{"compound": "Mo2RuPtSi2", "space_group": "P21/c", "system": "2 + 2 superlattice", "method": "r²SCAN", "mean distance from Ru to its 4 nearest neighbours [Å]": 2.384, "mean distance from Pt to its 4 nearest neighbours [Å]": 2.421}